Crystal, Space group, Case, Theory, Remark, Result
amorphous In-Ga-Zn oxide (In:Ga:Zn = 3:1:2), -, "O atom (neighbours Ga at 1.86 Å (which has 5 O), Zn at 1.96 Å (4 O), In at 2.08 Å (6 O); 2.16 Å from the defect) at an O vacancy (charge +2; the missing O was bonded to 2 In and 1 Ga; nearest metals In at 2.2 Å, In at 2.5 Å, Ga at 3.0 Å, Ga at 3.1 Å and In at 3.3 Å), 1 eV broadening, energy scale calibrated to ZnO's measured peak", r2SCAN with half a core hole, such values missed their lab check; a learned potential made the glass; includes a lasting rearrangement of the glass, onset of the O K-edge absorption (where the cross-section reaches 0.25 Mb) 531.51 eV; centroid of the O K-edge absorption (over 528 to 548 eV) 538.63 eV; peak energy of the O K-edge absorption (1st of 2 peaks) 535.9 eV; peak energy of the O K-edge absorption (2nd of 2 peaks) 540.1 eV
amorphous Al2O3 with 7.2 OH/nm², -, "reaction O-H* + PH3 → O-PH2* + H2, 1.11 nm² cell", HSE06-D3(BJ)//r2SCAN+rVV10, r2SCAN+rVV10 missed its lab check on barriers; one patch of a glass that a learned potential made; other bonds change too; the slab has a lower form, transition-state energy (relative to the separated reactants) 1.87 eV
amorphous In-Ga-Zn-O (In:Ga:Zn = 10:1:1), -, "In atom (bonded to 6 O; to 5 O without the defect; 2.84 Å from the defect) at interstitial H (charge -1; as a hydroxyl; nearest metals In at 2.5 Å, In at 2.8 Å, In at 2.8 Å, Ga at 2.8 Å and Zn at 2.9 Å)", r2SCAN meta-GGA, "not checked against measurements; a learned potential made the glass; it may ionize in a larger cell; metals trap two of the electrons, and in HSE06 such forms are almost never as stable as charge +1; includes a lasting rearrangement of the glass; without the cell's charged background, about 0.2 eV higher per unit of positive charge; with the core hole its sign may differ", initial-state In 1s binding-energy shift (relative to its element's mean in the defect-free film) -0.84 eV; initial-state In 1s binding-energy shift (relative to the same atom without the defect) -0.73 eV
"P_Ti in C49-TiSi2(021) (Si termination, site depth 1.0 Å)", -, "axes a < c < b, P relaxes off the site", RPBE on rescaled rev-vdW-DF2 geometries, "the same calculation in rev-vdW-DF2 missed its lab check on pure metals; the real surface would probably be partly covered by its own adatoms; metastable, as the impurity lies lower away from the site; reference state: metastable, as a structure with a displaced host atom lies over 1 eV lower", "segregation energy (from the like site 4.5 Å deep, negative if this site is favored) -1.83 eV"
the gas-phase ion-pair formation e⁻ + TiCp2Cl → TiCpCl⁺ + Cp⁻ + e⁻, -, -, ωB97M-V//ωB97X-D3(BJ), not checked against measurements, thermochemical threshold energy at 0 K 8.58 eV
HN(CH3)2* → CH3NHCH2* + H* on Ru(10-11), -, -, rev-vdW-DF2, -, C-H distance in the transition state (breaking bond) 1.47 Å; magnitude of the transition state's imaginary frequency (rigid slab) 991 cm-1; net Bader charge on the adsorbate in the transition state -0.03 e; zero-point correction to the forward barrier -0.16 eV
"Si(100)-(2×1) with one OH and one H per dimer, all OH on the same side of the dimer row", -, "reaction O-H* + O-Hf(NEtMe)3* → (O)2Hf(NEtMe)2* + HNEtMe (later ligand exchange; following O-H* + Hf(NEtMe)4 → O-Hf(NEtMe)3* + HNEtMe; the grafted Hf is bonded to one O of the surface), 1.18 nm² cell", r2SCAN+rVV10, not checked against measurements, "reaction energy (to the separated products, at the best site found) -0.13 eV"
α-quartz SiO2(0001) with 9.7 geminal silanols per nm², -, "etch step (*O)2Si(OH)2 + HCOOH(g) → (*O)Si(OCHO)(OH)2 + *OH (HCOOH breaking the Si-O back bond), 1.44 nm² cell", transition-state theory on HSE06-D3(BJ)//r2SCAN+rVV10 with a CCSD(T) cluster correction, r2SCAN+rVV10 missed its lab check on barriers, "log10 of the rate of crossing the barrier in s⁻¹ (from the gas at 1 Torr, per free site, 25 °C) -29.8; log10 of the rate of crossing the barrier in s⁻¹ (from the gas at 1 Torr, per free site, 250 °C) -17.0; log10 of the rate of crossing the barrier in s⁻¹ (from the gas at 1 Torr, per free site, 600 °C) -10.0; log10 of the rate constant of crossing the barrier in s⁻¹ (from the adsorbed state, 25 °C) -27.1; log10 of the rate constant of crossing the barrier in s⁻¹ (from the adsorbed state, 250 °C) -10.6; log10 of the rate constant of crossing the barrier in s⁻¹ (from the adsorbed state, 600 °C) -1.8"
wurtzite CoO(0001) with 5.7 bridging OH per nm² (a model of cobalt's native oxide), -, "reaction Ru(EtCp)2 → C14H17Ru* + H* (by C-H scission, and then H2O leaves to the gas; Ru(EtCp)2 = bis(ethylcyclopentadienyl)ruthenium) at a full inhibitor layer of acetylacetone (enol) (bound by Hacac + OH* → C5H7O2* + H2O; 2.8 per nm²), less one molecule per cell,, 1.40 nm² cell, gas at 10 Pa", transition-state theory on HSE06-D3(BJ)//r2SCAN+rVV10, not checked against measurements; an unconfirmed saddle; with estimated vibrations, Arrhenius activation energy of the reaction from the adsorbed state (250 °C) 1.20 eV; log10 of the rate constant of the reaction from the adsorbed state in s⁻¹ (250 °C) 1.3; log10 of the reverse rate constant in s⁻¹ (250 °C) 12.3; log10 of the reaction probability per collision (250 °C) -12.1
bare (110) face of molybdenum, -, "reaction Ru(tmm)(CO)3 → C7H5O3Ru* + H* (by C-H scission; Ru(tmm)(CO)3 = tricarbonyl(trimethylenemethane)ruthenium) at a full inhibitor layer of ethanol (bound by EtOH → C2H5O* + ½ H2; 5.9 per nm²), less one molecule per cell,, 1.54 nm² cell", rev-vdW-DF2//r2SCAN+rVV10, "not checked against measurements; the inhibitors move aside, over an unknown barrier; the reference layer relaxed to a lower form", reaction energy (from the separated reactants to the adsorbed products) -0.20 eV
the gas-phase ligand exchange WCl6 + AlH(CH3)2 → WHCl5 + Al(CH3)2Cl, -, -, PBE0-D3(BJ)//ωB97X-D3(BJ), not checked against measurements, reaction enthalpy at 298 K -88.3 kJ/mol
amorphous In-Ga-Zn-O (In:Ga:Zn = 3:1:1), -, "Zn atom (bonded to 4 O; 3.73 Å from the defect) at an O vacancy holding one H (charge -1; as H on metal; the missing O was bonded to 2 In and 1 Zn; nearest metals Ga at 1.1 Å, Zn at 1.8 Å, Zn at 2.0 Å, In at 3.3 Å and Zn at 3.4 Å)", LAK on r2SCAN geometries, "such values missed their lab check; a learned potential made the glass; it may ionize in a larger cell; metals trap two of the electrons, and in HSE06 such forms are almost never as stable as charge +1", quadrupole coupling C_Q of ⁶⁷Zn -17.6 MHz
reaction TaI5(g) + 2 SiHCl3(g) + 9/2 H2(g) → TaSi2(s) + 6 HCl(g) + 5 HI(g), -, -, rev-vdW-DF2, "this method missed its lab check, putting depositions too far uphill", electronic reaction energy 6.41 eV; reaction free energy with each gas at 1 bar (200 °C) 3.83 eV; reaction free energy with each gas at 1 bar (300 °C) 3.33 eV; reaction free energy with each gas at 1 bar (400 °C) 2.83 eV
amorphous In-Ga-Zn oxide (In:Ga:Zn = 5:1:6), -, "O atom (bonded to 3 In and 1 Zn at 2.02 to 2.23 Å), defect-free, quenched sample 1", LAK on r2SCAN geometries, such values missed their lab check; a learned potential made the glass, quadrupole coupling C_Q of ¹⁷O 2.01 MHz
fluorite-type PtIn2, -, -, RPBE + Boltzmann transport, the same calculation in r2SCAN missed its lab check, phonon-limited resistivity at 295 K 6.98 μΩ cm; phonon-limited resistivity at 373 K 8.89 μΩ cm; phonon-limited resistivity at 673 K 16.2 μΩ cm
InGaZnO4 in a low-density amorphous state at 5.53 g/cm³, -, "O atom (bonded to 2 In and 1 Zn at 1.96 to 2.12 Å), defect-free, quenched sample 8", r2SCAN with semicore states, such values missed their lab check; a learned potential made the glass, quadrupole coupling C_Q of ¹⁷O -3.81 MHz
(0001) surface of β-Si3N4 bearing 6.0 NH2 and 6.0 NH per square nanometer, -, "band of the scissor of NH2 bonded to Si (one mode per cell) at the reacting site after the step N-H* + SiH3(NiPr2) → N-SiH3* + HNiPr2, 1.5 nm² cell", r2SCAN+rVV10, such values missed their lab check in r2SCAN+rVV10; the product may have lower forms, harmonic wavenumber 1529 cm-1; harmonic wavenumber with D in place of H 1140 cm-1
Cu, Fm-3m, "solute Sn on the (100) surface, unreconstructed, with the step along [011], on the vicinal (9 -1 1) surface with terraces 11.4 Å wide, one Sn per 7.6 Å of step, with Sn in place of a top-layer Cu atom at the step's foot", DFT (PBEsol), converged only to about 0.04 eV, change in the work function from the clean surface's 0.00 eV
Al, "Fm-3m, #225", "freestanding (111) thin film (t = 1.84 nm), 8 atomic layers", r2SCAN meta-GGA, this method missed its lab check on elements' work functions, work function 4.14 eV
4H-SiC, -, "vacancy–chlorine complex (V_C–Cl_C), 4H polytype, charge +2, spin 1/2, on the quasi-cubic site of C and the quasi-cubic site of C, about C1 symmetry, nucleus: Si with 3 C at 1.87 to 1.90 Å and 1 Si at 2.65 Å, with the most spin", DD-PBE0 on HSE06 geometries, the isotropic part lacks core polarization, isotropic ²⁹Si hyperfine coupling a -235 MHz; axial ²⁹Si hyperfine coupling b (A∥ = a + 2b) -31.3 MHz
reaction MoI4* + SiI3* → MoI3* + SiI4* on the Si-terminated tetragonal MoSi2(112) surface, -, -, rev-vdW-DF2, "this method missed its lab check; close to its periodic image, so may depend on the cell's size; only an estimate, as no saddle converged", activation barrier from the separately adsorbed reactants 0.53 eV
amorphous In-Ga-Zn-O (In:Ga:Zn = 1:1:2), -, "Zn atom (bonded to 3 O and 2 H; to 4 O without the defect; 1.91 Å from the defect) at an O vacancy holding two H (charge 0; as two H on metals; the missing O was bonded to 1 In, 1 Ga and 2 Zn; nearest metals In at 1.9 Å, Zn at 2.4 Å, Zn at 2.4 Å, Ga at 2.7 Å and Zn at 3.4 Å)", r2SCAN meta-GGA, such values missed their lab check; a learned potential made the glass; includes a lasting rearrangement of the glass, quadrupole coupling C_Q of ⁶⁷Zn -28.3 MHz; field-gradient asymmetry η 0.86
C_Si substitutional defect at the (011) twin boundary in MnP-type NiSi, -, one solute atom per 0.66 nm², RPBE, not checked against measurements, segregation energy from a substitutional site in bulk NiSi (negative if bound) (most stable site) -0.32 eV
hexagonal GaN (P63mc) with Mg substituting for 2.78% of the Ga atoms (1.2×10²¹ cm⁻³), -, "periodic array of neutral dopants, at the undoped r2SCAN lattice, no spin-orbit coupling", r2SCAN meta-GGA, not checked against measurements, Fermi level below the valence band edge (undoped host with as many holes in rigid bands) 0.160 eV; density of states at the Fermi level (undoped host with as many holes in rigid bands) 1.2e+22 per eV per cm³